DFT results

r²SCAN ΔSCF on r²SCAN+rVV10 geometries predicts that a C atom (bonded to 3 H and Al; one of 2 alike) of intact adsorbed AlMe2Cl on β-phase Si3N4(0001) with F and NH densities of 6.0 and 6.0 per nm² (coverage 0.67 × 10¹⁴ cm⁻²) (remark: its lab check passed, but had no case like this) has a C 1s binding energy (referenced to the vacuum level of the adsorbate-free surface, calibrated to one measured line) of 288.48 eV.
rev-vdW-DF2 predicts that Sn substituted for one Si atom 2.7 Å below the Si-terminated hexagonal MoSi2(10-11) surface (remark: this method missed its lab check on pure metals) has an impurity formation energy E_form for Sn in place of Si, relative to the elemental solids α-Sn and Si of 1.81 eV and a segregation energy E_seg with respect to the same type of site at a depth of 4.5 Å (negative if this site is favoured) of -0.17 eV.
r²SCAN predicts that Bi substituting for Y in cubic O3Y2 (Y site type: 6 × O at mean 2.28 Å, spin polarization 1 μB at q = +1 and 0 μB at q = 0) (remark: one charge is never the lowest (negative U); the host also self-traps holes; such energies were too low in their lab check) has a photon energy of vertical emission on hole capture at charge 0, if radiative of 0.16 eV and a vertical photoionisation energy for hole release from charge state +1 of 1.98 eV.
r²SCAN predicts that the Sn-La pair (Sn_{Hf}–La_{Hf}) in monoclinic HfO2 (lowest-energy configuration for each charge state) (remark: not checked against measurements) has a relaxation volume (charge state -1, electron reservoir at the VBM) of 16.5 Å^3, an Ω_rel for q = -1 with EF at the conduction-band minimum of 15.7 Å^3, a strain derivative of the defect formation energy, dE_f/dε, for biaxial tension in the (001) plane, q = -1, EF at the VBM of -250 meV/% and a dE^f/dε under [100] uniaxial tension, charge state -1, EF = EV of -133 meV/%.
PBEsol (partly with r²SCAN force constants) + T-matrix gives N substituting for O in rutile O2Sn (net charge -1 e) (remark: not checked against measurements; the defect's scattering is probably a little low; a charged defect's resonance can depend on the cell's size) a first (lowest) phonon-scattering resonance frequency, from phase shifts, whether sharp or broad of 5.9 THz.
BEEF-vdW on rev-vdW-DF2 geometries gives an ordered monolayer of the sulfonic acid C6H6O3S (R-SO3H → RSO3* + H*, R = phenyl, H* on a surface anion) on bare hexagonal La2O3(0001) (remark: not checked against measurements; a small difference, which magnifies errors; at one density or more, includes a rearrangement of the surface) an incremental reaction energy per added molecule (2.99 → 3.74 nm⁻², negative if exothermic) of -2.3 eV and an incremental reaction energy per added molecule (3.74 → 4.99 nm⁻², negative if exothermic) of 0.9 eV.
r²SCAN gives an O atom (bonded to 3 Ga; 3.73 Å from the defect) at interstitial H (charge -1; as H on metal; nearest metals Ga at 1.6 Å, Ga at 2.0 Å, Ga at 3.1 Å, Ga at 3.6 Å and Ga at 3.6 Å) in Ga2O3 (amorphous) (remark: not checked against measurements; a learned potential made the glass; usually not the lowest form at this charge; without the cell's charged background, about 0.2 eV higher per unit of positive charge; with the core hole its sign may differ) an O 1s BE shift (initial state only) vs. mean O BE of the defect-free film of 0.55 eV and an initial-state O 1s core-level shift (CLS) from the same atom's binding energy in the pristine structure of -0.05 eV.
HSE06 on r²SCAN geometries predicts that an In atom (bonded to 5 O; 2.91 Å from the defect) at an O vacancy holding two H (charge 0; as two H on metals; the missing O was bonded to 3 In; nearest metals In at 2.1 Å, In at 2.2 Å, In at 2.2 Å, In at 3.0 Å and In at 3.4 Å) in a-InGaZnO (In:Ga:Zn = 4:1:1) (remark: such values missed their lab check, which had only other elements; a learned potential made the glass; the sign means little, as η is near 1) has a ¹¹⁵In NMR quadrupolar coupling parameter C_Q of 174 MHz.